## GaNiIrMg (space group No. 216)
HSE results
computed band gap E_g: 0.00 eV

## RuN₃O₃Br (space group No. 186)
HSE06+D3 results
computed E_g^dir: 2.184 eV